DFT results

With DFT-PBEsol, we obtain for Hf2Nb2Mo2C5 (space group Cm) (-0.8% biaxial strain in the (001) plane) a cell volume per atom of 11.9 A^3/atom.
With PBE+D3(BJ), we obtain for Cs2NaGaF6 (space group Fm-3m) a shear modulus (VRH average) of 19.44 GPa, a VRH Young's modulus of 50.05 GPa, a stiffness matrix element C11 of 56.69 GPa, a stiffness matrix element C12 of 30.43 GPa and a stiffness matrix element C44 of 25.29 GPa.